DFT results

Ba2Pd3As in Pmm2 by r2SCAN meta-GGA -> mean atomic volume 26 Å³/atom
Hg·NH3 in Aem2 by r²SCAN+rVV10 -> real part ε_1 of the complex permittivity for 633 nm light 14, optical dielectric constant (imaginary part, 633 nm) 3.9
Hf6CrSi2 in P-62m by r2SCAN meta-GGA -> formation energy from the elements -0.4 eV per atom
Ba2RhPdGa6 in R-3m by r2SCAN meta-GGA -> Bader volume averaged over Ba sites 27.9 Å³, Bader volume averaged over Rh sites 22.0 Å³, Bader volume averaged over Pd sites 24.5 Å³, Bader volume averaged over Ga sites 20.1 Å³
Mn(H2SO4)2(HSO4)2 in P21/c by r²SCAN+U+rVV10 -> electric field gradient (EFG) V_zz at manganese nuclei -1.42 ×10²¹ V/m², manganese electric field gradient (EFG) asymmetry parameter 0.62, absolute value of the nuclear quadrupole coupling constant of manganese 11.3 MHz, highest ν_NQR(Mn) 3.19 MHz
Mg10PtBi4 in I4/m by r²SCAN+rVV10 -> mean Bader charge on magnesium atoms 1.49 e, mean Bader charge on platinum atoms -5.08 e, mean Bader charge on bismuth atoms -2.45 e
Cs2La2CeO6 in C2/m by r2SCAN meta-GGA -> Bader volume averaged over Cs sites 35.1 Å³, Bader volume averaged over La sites 19.9 Å³, Bader volume averaged over Ce sites 16.6 Å³, Bader volume averaged over O sites 17.9 Å³
HfTi3C4 in Pm-3m by r2SCAN meta-GGA -> mean Bader charge on hafnium atoms 2.04 e, mean Bader charge on titanium atoms 1.79 e, mean Bader charge on carbon atoms -1.85 e
cadmium telluride in Pmmn by r²SCAN+rVV10 -> Bader volume averaged over Cd sites 24.4 Å³, Bader volume averaged over Te sites 44.2 Å³
Ta3Ni5Sb5 in C2 by r2SCAN meta-GGA -> mean Bader charge on tantalum atoms 1.31 e, mean Bader charge on nickel atoms -0.65 e, mean Bader charge on antimony atoms -0.14 e
K3ReO4 in I-42m by r²SCAN with spin–orbit coupling -> spin-orbit-induced spin splitting in the valence band 0.00 meV, conduction-band spin splitting 48 meV, CB spin-splitting coefficient α 0.29 eV Å
La2CuZrO6 in P21/m by HSE06 hybrid DFT -> calculated energy gap 3.2 eV